Computed values

AgCu2PS4 (space group Pmn2_1, orthorhombic)
functional: HSE12s
calculated widest gap near the Fermi level: 2.654 eV
calculated gap between filled and empty levels: 2.654 eV

Ga5AlN3As3 (space group P31m), Sn substituting for As (next to 1 Al and 3 Ga), 1 in 9
functional: r²SCAN
remark: doubtful: the k-mesh, or the interpolation on it, may be too coarse
lattice constant a: 6.161 Å
lattice constant c: 6.091 Å
mean distance from the doped site to its 4 nearest neighbours: 2.522 Å

In2P2Sr(11-20) surface (space group R-3m, rhombohedral), 8.2 Å thick film
functional: r²SCAN
surface energy: 0.78 J/m2

312 MAX phase C2SnZr3, molybdenum substituting for zirconium (3-fold site), on 1 of 18 sublattice sites
functional: HISS
density of states within about 0.4 eV of the Fermi level: 0.273 states/eV per atom

Hf3MoRu2, (110)-oriented film, approximately 11 Å thick, with Fe on the outermost Ru sites
functional: GGA-PBEsol
work function: 4.29 eV

ScZn2 (space group P-62m)
functional: HSE
density of states within about 0.4 eV of the Fermi level: 0.385 states/eV per atom

KGeF2Cl (space group P21/m)
functional: GGA-PBEsol
remark: doubtful
hole mass (harmonic mean over directions): 0.941 m_e

GaS (space group R-3m, rhombohedral), lithium substituting for gallium, on 1 of 14 sublattice sites
functional: r2SCAN+rVV10
lattice constant a: 3.634 Å
lattice constant c: 22.71 Å
mean distance from the doped site to its 4 nearest neighbours: 2.365 Å
change in volume per atom: 0.163 %

AsHgMg (space group P-1, triclinic)
functional: GGA-PBEsol
volume: 24.4 Å³/atom

Mn4MoV (space group F-43m, cubic), neutral vanadium monovacancy, supercell of 24 atoms
functional: GGA-PBEsol
density of states within about 0.4 eV of the Fermi level: 1.365 states/eV per atom

PtSe4Ti, niobium substituting for titanium in a sheet, on 1 of 6 sublattice sites
functional: vdW-DF-cx
work function: 4.73 eV

Ba3Cu2O5S2Sc2 (space group I4/mmm, tetragonal), palladium substituting for copper, on 1 of 4 sublattice sites
functional: HSE
remark: doubtful
net spin moment of the cell: 0.000 μB
largest spin moment on one atom: 0.000 μB

CdInPSe (space group R3m, rhombohedral)
functional: HSE
mean electron mass: 0.09 m_e

Fe5Pd2V (space group I4/mmm, tetragonal)
functional: GGA-PBEsol
remark: doubtful
volume: 12.2 Å³/atom

Ag6O8SSi (space group I4_1/amd, tetragonal)
functional: MACE-MPA-0+D3(BJ) (machine-learned potential)
energy of formation: -1.09 eV/atom

Pd3Te4 (space group I41/amd), Pt substituting for Pd (4-fold site), 1 in 12
functional: HSE
remark: doubtful: it includes the strain energy of another functional's geometry
substitution energy: 0.21 eV

In5Sn3 (space group P4/mmm, tetragonal), silicon substituting for indium (site 1 of 3), on 1 of 20 sublattice sites
functional: r2SCAN+SOC
remark: doubtful: it includes the strain energy of another functional's geometry
substitution energy: 1.22 eV

AgHfNb(100) surface (space group P4/nmm, tetragonal), 6.8 Å thick film
functional: HSEsol
calculated band gap: 0.00 eV

Cl6NbRb2(111) surface (space group Fm-3m, cubic), 17.2 Å thick film
functional: PBEsol+DMFT
largest lasting moment of a d shell in the paramagnet: 0.923 μB
largest instantaneous moment of a d shell: 1.592 μB

LiBa5Nb4O15 (space group R-3m), neutral Nb interstitial, 25-atom cell, from the pure elements
functional: GGA-PBEsol
defect formation energy: 2.81 eV

NpS (space group Fm-3m), (110) surface, 9.6 Å film
functional: PBEsol+SOC
density of states within about 0.2 eV of the Fermi level: 2.787 states/eV per atom
largest spin moment on one atom: 3.611 μB
largest orbital moment on one atom, in size: 3.549 μB

C2MoTa3 (space group P3m1, trigonal), neutral molybdenum antisite on the tantalum site (site 1 of 3), supercell of 24 atoms
functional: r²SCAN
mean outward shift of the defect site's first shell of neighbours: 0.003 Å
largest shift of a host atom: 0.016 Å

InPu(110) surface (space group P4/mmm, tetragonal), 11.0 Å thick film
functional: GGA-PBEsol
surface energy: 1.10 J/m2

FeTi2 (space group I4/mmm, tetragonal)
functional: HSE12
density of states within about 0.2 eV of the Fermi level: 0.599 states/eV per atom
mean Fermi velocity: 3.687 10⁵ m/s